Calculated properties

Q: What does r2SCAN give for CoRhSn4 in I4/mcm?
A: The ⟨V_Bader⟩(Co) is 14.4 Å³, the ⟨V_Bader⟩(Rh) is 18.7 Å³ and the ⟨V_Bader⟩(Sn) is 21.4 Å³.

Task: estimate the r2SCAN result for Cs2Ca2P6O18·2H2O in P21/c.
Answer: ⟨V_Bader⟩(Cs) 37.5 Å³, ⟨V_Bader⟩(Ca) 12.1 Å³, ⟨V_Bader⟩(H) 2.2 Å³, ⟨V_Bader⟩(P) 2.9 Å³ and ⟨V_Bader⟩(O) 18.0 Å³

Q: What does r2SCAN give for BaAlNbO5 in C2/c?
A: The ⟨V_Bader⟩(Ba) is 23.2 Å³, the ⟨V_Bader⟩(Al) is 3.7 Å³, the ⟨V_Bader⟩(Nb) is 8.9 Å³ and the ⟨V_Bader⟩(O) is 15.4 Å³.

Task: estimate the r2SCAN result for Lu3Rh9Sn3Si2 (lutetium rhodium tin silicide) in P-62m.
Answer: ⟨V_Bader⟩(Lu) 13.7 Å³, ⟨V_Bader⟩(Rh) 18.7 Å³, ⟨V_Bader⟩(Sn) 16.7 Å³ and ⟨V_Bader⟩(Si) 10.6 Å³